| Crystal | Space group | System | Method | Remark | Result |
|---|---|---|---|---|---|
| MnRuNiGa | F-43m | neutral Ru-on-Ga antisite, 32-atom cell | r2SCAN | - | mean outward shift of the defect site's first shell of neighbours -0.006 Å; largest shift of a host atom 0.028 Å |
| YAgS2 | P3m1 | (11-20) surface, 8.0 Å film | vdW-DF3-opt1 | doubtful: it includes the strain energy of another functional's geometry | surface energy 0.73 J/m2 |